Calculated properties

Task: estimate the r2SCAN+rVV10 result for the etch step *CoF + *F → CoF2(g) (the Co is an adatom, and takes F from the terrace) on Co(0001) with its terrace covered by 1.2 F per nm² (simulation cell with a 0.84 nm² cross-section parallel to the surface) (remark: not checked against measurements; the product is barely a minimum).
Answer: ETS − E_products(ads) 0.02 eV

Task: estimate the GGA-PBEsol result for the band of the Ga-O stretch of OH bonded to Ga (the higher in wavenumber of 2 such; one mode per cell) at the reacting site before the step O-H* + O-AlCl2* → (O)2AlCl* + HCl (earlier: AlCl3 monomer binds at O-H and loses Cl as HCl) on a-InGaZnO4 surface at a coverage of 6.9 OH/nm² (cell covering 1.2 square nanometres) (remark: not checked against measurements; one small patch, and a learned potential made the glass; other bonds also changed, which the equation doesn't show).
Answer: IR intensity per cell with the field normal to the surface 12 km/mol

Task: estimate the PBEsol on HSE06 geometries result for Ru incorporated on the Zr sublattice (Ru(Zr)) in monoclinic zirconium dioxide [P21/c] (charge -3, spin 1/2, about C1 symmetry, nucleus: Ru with 4 O at 1.98 to 2.13 Å and 2 Zr at 2.68 to 2.79 Å, part of the defect and with the most spin) (remark: transition-metal guests' couplings missed their lab check; this charge is never the stable one; the orbital term is left out, and may be large).
Answer: ¹⁰¹Ru Fermi-contact hyperfine parameter 15.3 MHz and ¹⁰¹Ru anisotropic hyperfine constant b (A∥ = a + 2b) 32.6 MHz

Q: What does RPBE//r2SCAN+rVV10 give for the reaction Ag* + Cl* + Hhfac(g) → Ag(hfac)* + HCl(g) at a top Ag atom (originally bonded to 4 Cl) on AgCl(100) (1.81 nm² cell) (remark: not checked against measurements; includes a rearrangement of the surface; the whole slab distorted, so it may not be the real surface)?
A: The reaction energy of the ligand's uptake is 1.64 eV.

Q: What does r2SCAN+rVV10 give for the reaction Cu(tfac)2* → Cu vacancy + Cu(tfac)2(g) (tfac = trifluoroacetylacetonate) at a top Cu atom (originally bonded to 4 Cl) on (001) CuCl2 (simulation cell with a 1.67 nm² cross-section parallel to the surface) (remark: not checked against measurements; a lower magnetic state may exist; a state is an ion pair, not a neutral adsorbed molecule; its electronic state is in doubt)?
A: The etch product desorption energy is 1.27 eV.

Task: estimate the RPBE//rev-vdW-DF2 result for SiH3N(CH3)2 adsorbed on Si-terminated PtSi(011) (axes b < a < c) precovered with 3.8 PF3 per nm² (1.58 nm² of surface per periodic cell) (remark: the same calculation in rev-vdW-DF2 missed its lab check on clean surfaces; the layer rearranges into a lower form than its reference).
Answer: adsorption energy ΔE_ads (exothermic negative) 0.32 eV and coverage-induced change in adsorption energy from the clean surface (positive if weaker) 0.63 eV

Q: What does r2SCAN ΔSCF on HSE06 geometries give for an O atom (bonded to 2 Zn at 1.98 to 2.00 Å and 2 In at 2.19 Å; 2.7 Å from the defect's centre; 6.4 Å into the amorphous InGaZnO4 from the interface) at interstitial O (charge -2; 4.4 Å into the amorphous InGaZnO4 from the interface) in a stack of a-SiO2-coated a-InGaZnO4 (remark: atoms' shifts narrowly missed their lab check; one small model of the interface; atoms move off their sites; not converged with the cell's size)?
A: The O 1s BE shift vs. the same atom without the defect is -0.52 eV.

Q: What does HSE06-D3(BJ)//r2SCAN+rVV10 give for the etch step (*Si)2(*SiH)Si• + CH2F2(g) → (*Si)2(*SiH)SiF + CH2F(g) (the dangling bond taking F from CH2F2) on silicon (100) surface in the 2×1 reconstruction with one hydrogen atom at each end of every dimer (computational cell spanning 1.18 nm² in the surface plane) (remark: its k-points omit Γ, so the gap may be too wide)?
A: The calculated thin-slab bandgap (before the etch step, surface states included) is 1.47 eV, the slab HOMO energy vs. vacuum before the reaction step is -5.29 eV, the energy of the lowest unoccupied state of the initial slab, referenced to vacuum is -3.82 eV, the calculated band gap of the thin slab at the transition state, including surface states is 0.85 eV, the calculated electronic gap of the thin product slab (surface states included, no gas-phase products present) is 2.09 eV and the highest occupied energy level of the slab relative to vacuum after the reaction step and removal of any gaseous product is -5.70 eV.

Q: What does RPBE//rev-vdW-DF2 give for the H-transfer step from adsorbed CH3O to the Rh(100) surface, CH3O* → HCHO* + H* (remark: not checked against measurements)?
A: The reaction energy with each species adsorbed separately is -0.09 eV.

Task: estimate the HSE06 on r2SCAN geometries result for a Zn atom (bonded to 4 O at 1.90 to 2.20 Å) in amorphous gallium zinc oxide with an atomic Ga:Zn ratio of 1:2 (sample 3, generated by quenching, no defect introduced) (remark: such values missed their lab check; a learned potential made the glass).
Answer: ⁶⁷Zn quadrupolar coupling constant C_Q 21.5 MHz

Task: estimate the rev-vdW-DF2 result for the band of the rock of CH2 bonded to C and Zn (one mode per cell) at the reacting site before the step ZnEt* → Zn* + Et* (earlier: ZnEt2 dissociates at its bond to Et) on clean (0001) surface of ruthenium (cell covering 1.0 square nanometres) (remark: not checked against measurements).
Answer: IR intensity per cell with the field normal to the surface 0.0 km/mol

Task: estimate the GGA-PBEsol result for a single F adatom on monolayer 1T-HfSe2 (remark: not checked against measurements).
Answer: adatom adsorption energy, E_ads = E(slab+atom) − E(slab) − E(atom) -3.635 eV

Task: estimate the r2SCAN on HSE06 geometries result for the Hf-Zr pair (Hf(Si)–Zr(Si)) in low quartz (silica) (charge -1, spin 1/2, about C1 symmetry, nucleus: O with 1 Hf at 1.92 Å and 1 Zr at 1.98 Å, 1.98 Å from the atom with the most spin) (remark: a lower, rearranged state exists; the sign means little, as η is near 1).
Answer: CQ(¹⁷O) 1.40 MHz

Task: estimate the r2SCAN with HSE06 band edges result for Re on Al's site in InAl3P4 [P-43m] (an ordered alloy, with the pure elements as reservoirs) (remark: not checked against measurements).
Answer: defect formation energy at mid-gap 3.38 eV and equilibrium charge state for a mid-gap Fermi level 0.00 e

Task: estimate the r²SCAN result for interstitial O near the Al2O3/Ge(001) interface (1.5 Å into the Ge from interface 2, the lower (001) face of Ge against Al2O3, bonded to 2 Ge at charge 0, bonded to 1 Al + 2 Ge at charge -2) (remark: one site in one model; shallow levels aren't counted).
Answer: defect charge stable across the Ge bandgap 0.00 e

Task: estimate the r2SCAN+rVV10 result for the band of the antisymmetric C-H stretch of CH3 bonded to Mo and Si (2 modes per cell) at the reacting site after the step SiHMe3 → SiMe3* + H* on clean (110) surface of molybdenum (cell covering 1.1 square nanometres) (remark: not checked against measurements; the product may have lower forms).
Answer: IR intensity per cell with the field normal to the surface 0.0 km/mol